At the r²SCAN+rVV10 level, the reaction RuCpEt(CO)2 → Ru(C5H5)(CO)2* + Et* (opening one of the surface's Si-Si bonds; RuCpEt(CO)2 = dicarbonyl(cyclopentadienyl)(ethyl)ruthenium) on H-capped silicon (100)-(2×1) surface, one H on each atom of the dimers (1.18 nm² cell) shows a Ru-Si distance at the transition state (a bond that the reaction forms) of 4.14 Å, a C-Si distance at the transition state (a bond that the reaction forms) of 2.01 Å, a Ru-C distance at the transition state (a bond that the reaction breaks) of 2.65 Å, a Si-Si distance at the transition state (a bond that the reaction breaks) of 3.04 Å and a lower bound on the transition state's imaginary frequency of 91 cm-1.